## Si(110) with one H on every top Si atom after H→Br exchange of 2.4 per nm², removal of one surface atom as SiBr2(g), surface unit cell of 1.25 nm²
rev-vdW-DF2//r2SCAN+rVV10 results
remark: not checked against measurements; an upper bound
removal energy (at the easiest site found, with any ligands taken from the surface): 4.98 eV